Calculated properties

[LAK on r2SCAN geometries] InGaZnO4 quenched into the amorphous state at 3 K ps⁻¹, In atom (bonded to 5 O; 3.84 Å from the defect) at interstitial H (charge -1; as H on metal; nearest metals Zn at 1.7 Å, In at 1.8 Å, In at 2.8 Å, Ga at 3.3 Å and Zn at 3.5 Å) (remark: such values missed their lab check, which had only other elements; a learned potential made the glass; usually not the lowest form at this charge): ¹¹⁵In NMR quadrupolar coupling parameter C_Q = -271 MHz
[DFT (r2SCAN)] In-Zn-O in the amorphous phase (In:Zn at. ratio 1:2), In atom (bonded to 6 O at 2.11 to 2.19 Å), pristine, quenched model 1 (remark: such values missed their lab check, which had only other elements; a learned potential made the glass; the sign means little, as η is near 1): ¹¹⁵In NMR quadrupolar coupling parameter C_Q = 47 MHz, η (EFG) = 0.96
[DFT (r2SCAN)] amorphous In-Ga-Zn-O (In:Ga:Zn = 1:1:2), In atom (bonded to 6 O; 2.83 Å from the defect) at interstitial H (charge +1; as a hydroxyl; nearest metals Zn at 2.3 Å, Zn at 2.6 Å, Zn at 2.6 Å, In at 2.7 Å and In at 2.8 Å) (remark: such values missed their lab check, which had only other elements; a learned potential made the glass): ¹¹⁵In NMR quadrupolar coupling parameter C_Q = 238 MHz, η (EFG) = 0.43
[LAK on r2SCAN geometries] amorphous In-Ga-Zn-O (In:Ga:Zn = 4:1:1), In atom (bonded to 4 O at 2.02 to 2.12 Å), pristine, quenched model 1 (remark: such values missed their lab check, which had only other elements; a learned potential made the glass): ¹¹⁵In NMR quadrupolar coupling parameter C_Q = 208 MHz
[DFT (r2SCAN)] amorphous In-Ga-Zn oxide (In:Ga:Zn = 10:1:1), In atom (bonded to 6 O; 2.91 Å from the defect) at interstitial H (charge +1; as a hydroxyl; nearest metals Zn at 2.2 Å, In at 2.6 Å, In at 2.7 Å, In at 2.8 Å and In at 2.9 Å) (remark: such values missed their lab check, which had only other elements; a learned potential made the glass): ¹¹⁵In NMR quadrupolar coupling parameter C_Q = 189 MHz, η (EFG) = 0.38
[HSE06 on r2SCAN geometries] amorphous In-Ga-Zn-O (In:Ga:Zn = 3:1:1), In atom (bonded to 5 O; 3.74 Å from the defect) at interstitial H (charge -1; as H on metal; nearest metals Zn at 1.6 Å, Zn at 1.7 Å, In at 2.6 Å, In at 2.7 Å and In at 3.5 Å) (remark: such values missed their lab check, which had only other elements; a learned potential made the glass; usually not the lowest form at this charge; includes a lasting rearrangement of the glass): ¹¹⁵In NMR quadrupolar coupling parameter C_Q = -286 MHz
[HSE06 on r2SCAN geometries] amorphous In-Ga-Zn-O (In:Ga:Zn = 4:2:3), In atom (bonded to 5 O; 2.58 Å from the defect) at interstitial H (charge +1; as a hydroxyl; nearest metals In at 2.6 Å, In at 2.6 Å, In at 2.7 Å, Ga at 2.8 Å and In at 3.0 Å) (remark: such values missed their lab check, which had only other elements; a learned potential made the glass): ¹¹⁵In NMR quadrupolar coupling parameter C_Q = 243 MHz
[LAK on r2SCAN geometries] amorphous In-Ga-Zn-O (In:Ga:Zn = 2:1:3), In atom (bonded to 5 O; 3.41 Å from the defect) at interstitial H (charge -1; as H on metal; nearest metals Ga at 1.7 Å, Zn at 2.0 Å, Zn at 2.4 Å, Zn at 2.8 Å and Zn at 3.2 Å) (remark: such values missed their lab check, which had only other elements; a learned potential made the glass; usually not the lowest form at this charge): ¹¹⁵In NMR quadrupolar coupling parameter C_Q = 205 MHz
[LAK on r2SCAN geometries] amorphous In-Ga-Zn-O (In:Ga:Zn = 3:1:2), In atom (bonded to 5 O at 2.11 to 2.31 Å), pristine, quenched model 5 (remark: such values missed their lab check, which had only other elements; a learned potential made the glass): ¹¹⁵In NMR quadrupolar coupling parameter C_Q = -153 MHz
[LAK on r2SCAN geometries] amorphous In-Ga-Zn oxide (In:Ga:Zn = 5:1:3), In atom (bonded to 5 O; 3.90 Å from the defect) at an O vacancy (charge +2; the missing O was bonded to 2 In and 1 Zn; nearest metals Zn at 2.2 Å, In at 2.3 Å, In at 2.7 Å, Zn at 3.2 Å and In at 3.3 Å) (remark: such values missed their lab check, which had only other elements; a learned potential made the glass): ¹¹⁵In NMR quadrupolar coupling parameter C_Q = -165 MHz
[LAK on r2SCAN geometries] In-Ga-O in the amorphous phase (In:Ga at. ratio 1:5), In atom (bonded to 5 O; 3.50 Å from the defect) at an O vacancy (charge 0; the missing O was bonded to 4 Ga; nearest metals Ga at 1.3 Å, Ga at 1.6 Å, Ga at 2.3 Å, Ga at 2.3 Å and Ga at 3.4 Å) (remark: such values missed their lab check, which had only other elements; a learned potential made the glass): ¹¹⁵In NMR quadrupolar coupling parameter C_Q = 314 MHz
[DFT (r2SCAN)] amorphous In-Ga-Zn-O (In:Ga:Zn = 2:1:1), In atom (bonded to 6 O; 2.91 Å from the defect) at interstitial H (charge +1; as a hydroxyl; nearest metals Zn at 2.4 Å, In at 2.6 Å, Zn at 2.6 Å, Ga at 2.7 Å and In at 2.8 Å) (remark: such values missed their lab check, which had only other elements; a learned potential made the glass; includes a lasting rearrangement of the glass): ¹¹⁵In NMR quadrupolar coupling parameter C_Q = 254 MHz, η (EFG) = 0.59
[DFT (r2SCAN)] amorphous In-Ga-Zn-O (In:Ga:Zn = 2:1:2), In atom (bonded to 4 O; to 5 O without the defect; 3.97 Å from the defect) at an O vacancy holding one H (charge +1; as H on metal; the missing O was bonded to 1 In, 1 Ga and 2 Zn; nearest metals Zn at 2.0 Å, Zn at 2.0 Å, Ga at 2.2 Å, In at 2.9 Å and Zn at 3.1 Å) (remark: such values missed their lab check, which had only other elements; a learned potential made the glass; includes a lasting rearrangement of the glass): ¹¹⁵In NMR quadrupolar coupling parameter C_Q = -258 MHz, η (EFG) = 0.14
[HSE06 on r2SCAN geometries] amorphous In-Zn oxide (In:Zn = 2:1), In atom (with a share of the trapped electrons; neighbours O at 2.14, 2.14, 2.16 and 2.16 Å; nearest metal In at 2.80 Å; 3.5 Å from the defect) at interstitial H (charge -1; as a hydroxyl; nearest metals In at 2.5 Å, In at 2.8 Å, In at 2.8 Å, In at 3.1 Å and In at 3.4 Å) (remark: such values missed their lab check, which had only other elements; a learned potential made the glass; metals trap two of the electrons, and in HSE06 such forms are almost never as stable as charge +1; includes a lasting rearrangement of the glass; the sign means little, as η is near 1): ¹¹⁵In NMR quadrupolar coupling parameter C_Q = -178 MHz, η (EFG) = 0.93
[DFT (r2SCAN)] amorphous In-Ga-Zn-O (In:Ga:Zn = 3:2:1), In atom (bonded to 5 O; 2.55 Å from the defect) at interstitial H (charge -1; as a hydroxyl; nearest metals In at 2.6 Å, In at 2.7 Å, In at 2.9 Å, In at 2.9 Å and Ga at 3.2 Å) (remark: such values missed their lab check, which had only other elements; a learned potential made the glass; it may ionize in a larger cell; metals trap two of the electrons, and in HSE06 such forms are almost never as stable as charge +1; the sign means little, as η is near 1): ¹¹⁵In NMR quadrupolar coupling parameter C_Q = 132 MHz, η (EFG) = 0.97
[HSE06 on r2SCAN geometries] amorphous In-Ga-Zn-O (In:Ga:Zn = 2:2:1), In atom (bonded to 5 O; to 6 O without the defect; 3.58 Å from the defect) at interstitial H (charge -1; as H on metal; nearest metals Zn at 1.6 Å, In at 2.3 Å, In at 2.6 Å, Ga at 3.4 Å and In at 3.6 Å) (remark: such values missed their lab check, which had only other elements; a learned potential made the glass; usually not the lowest form at this charge): ¹¹⁵In NMR quadrupolar coupling parameter C_Q = 336 MHz
[LAK on r2SCAN geometries] amorphous In-Ga-Zn oxide (In:Ga:Zn = 1:3:2), In atom (bonded to 6 O at 2.10 to 2.40 Å), defect-free, quenched sample 3 (remark: such values missed their lab check, which had only other elements; a learned potential made the glass): ¹¹⁵In NMR quadrupolar coupling parameter C_Q = -175 MHz
[LAK on r2SCAN geometries] In-Ga-O in the amorphous phase (In:Ga at. ratio 3:1), In atom (bonded to 6 O; 3.70 Å from the defect) at an O vacancy (charge 0; the missing O was bonded to 3 In and 1 Ga; nearest metals Ga at 1.6 Å, In at 1.9 Å, In at 2.4 Å, In at 2.5 Å and In at 3.7 Å) (remark: such values missed their lab check, which had only other elements; a learned potential made the glass): ¹¹⁵In NMR quadrupolar coupling parameter C_Q = 109 MHz
[HSE06 on r2SCAN geometries] In-Ga-O in the amorphous phase (In:Ga at. ratio 1:2), In atom (with a share of the trapped electrons; neighbours O at 2.13, 2.15 and 2.36 Å; nearest metal Ga at 2.79 Å; 1.96 Å from the defect) at an O vacancy holding one H (charge -1; as H on metal; the missing O was bonded to 2 In and 1 Ga; nearest metals Ga at 1.5 Å, In at 2.0 Å, In at 2.4 Å, Ga at 3.0 Å and Ga at 3.4 Å) (remark: such values missed their lab check, which had only other elements; a learned potential made the glass; metals trap two of the electrons, and in HSE06 such forms are almost never as stable as charge +1; the sign means little, as η is near 1): ¹¹⁵In NMR quadrupolar coupling parameter C_Q = -417 MHz, η (EFG) = 0.98
[LAK on r2SCAN geometries] In-Zn-O in the amorphous phase (In:Zn at. ratio 5:1), In atom (bonded to 6 O; 3.13 Å from the defect) at interstitial H (charge +1; as a hydroxyl; nearest metals In at 2.6 Å, In at 2.7 Å, In at 2.7 Å, In at 2.8 Å and In at 3.0 Å) (remark: such values missed their lab check, which had only other elements; a learned potential made the glass): ¹¹⁵In NMR quadrupolar coupling parameter C_Q = 340 MHz